{"compound": "Ca2Pt4Zn3Ga", "space_group": "P-4m2", "system": "neutral Zn vacancy (4-fold site), 30-atom cell, from the pure elements", "method": "PET-OMAD-S (machine-learned potential)", "ΔEf [eV]": 1.4}
{"compound": "NiAu2In", "space_group": "P4/mmm", "system": "neutral In-on-Ni antisite, 32-atom cell, from the pure elements", "method": "PBEsol", "ΔEf [eV]": 0.6}